DFT results

Compound & Space group & Case & Method & Real part of the refractive index at 589 nm (provided the direct gap exceeds the photon energy) & Birefringence Δn at 589 nm for a photon energy below the direct gap \\
\hline
hexagonal SiC & P6$_2$22 & gap: HSE06, wavelength: 589, thickness: 500 & r²SCAN with independent particles and HSE06's gap, at 589 nm & 3.18 & 0.013 \\